When SiH2Br2 adsorbed on bare Cu(111) (coverage 1.14 per nm², reacted: split into SiH2Br (on Cu) and Br (on Cu), 1 Br-Si bond opened) is calculated with vdW-DF2 (remark: the same calculation in r2SCAN+rVV10 missed its lab check; other products may be lower), the reactive adsorption energy relative to the gas-phase molecule (negative = exothermic) is -0.64 eV.
We ran r2SCAN+rVV10 on atomic H adsorbed on Ge(100)-(2×1), with one OH and one H on each dimer, and every OH on the same side of the row (coverage 0.78 per nm², reacted: OH2 (with OH from the surface, unbound)) (remark: not checked against measurements; other products may be lower) and found that its reactive adsorption energy relative to the gas-phase molecule (negative = exothermic) is -1.89 eV.
We ran ωB97M-V//r2SCAN+rVV10 on acetylacetone (enol) adsorbed on Si(100)-(2×1), with one H on each dimer atom (coverage 0.85 per nm², reacted: C5H9O2 (with H from the surface, on Si)) (remark: not checked against measurements; other products may be lower) and found that its reactive adsorption energy relative to the gas-phase molecule (negative = exothermic) is -1.41 eV.
We ran r2SCAN+rVV10 on SiMe3Cl adsorbed on bare monoclinic HfO2(001) (coverage 0.95 per nm², reacted: split into SiC3H9 (on O) and Cl (on Hf), 1 Si-Cl bond opened) (remark: not checked against measurements; the surface is metastable, as it has a lower form; other products may be lower) and found that its reactive adsorption energy relative to the gas-phase molecule (negative = exothermic) is -3.11 eV.
We ran rev-vdW-DF2 on COS on O-precovered Ir(111) (quarter monolayer, fcc hollows, 2×2 periodicity) (coverage 0.98 per nm², reacted: split into CO (on Ir) and S (on Ir), 1 S-C bond opened) (remark: not checked against measurements; other products may be lower) and found that its reactive adsorption energy relative to the gas-phase molecule (negative = exothermic) is -2.95 eV.
When SiCl4 at bare θ-TaN(0001) with Ta termination (coverage 1.12 per nm², reacted: split into SiCl (on Ta) and 3 × Cl (on Ta), 3 Si-Cl bonds opened) is calculated with vdW-DF2 (remark: the same calculation in r2SCAN+rVV10 missed its lab check; the surface is metastable, as it has a lower form; other products may be lower), the reactive adsorption energy relative to the gas-phase molecule (negative = exothermic) is -5.87 eV.
When GaMe3 adsorbed on Si0.5Ge0.5(100)-(2×1), with one Cl on each dimer atom (coverage 0.82 per nm², reacted: split into GaC2H6Cl (with Cl from the surface, on Cl) and CH3 (on Ge), 1 Ga-C bond opened) is calculated with ωB97M-V//r2SCAN+rVV10 (remark: not checked against measurements; one random arrangement of the alloy; other products may be lower), the reactive adsorption energy relative to the gas-phase molecule (negative = exothermic) is -1.48 eV.
We ran rev-vdW-DF2 on Si(OEt)4 adsorbed on bare RuAl(110) (coverage 1.00 per nm², reacted: split into SiC6H15O3 (on Al and Ru) and C2H5O (on Al and Ru), 1 Si-O bond opened) (remark: the same calculation in r2SCAN+rVV10 missed its lab check; other products may be lower) and found that its reactive adsorption energy relative to the gas-phase molecule (negative = exothermic) is -1.87 eV.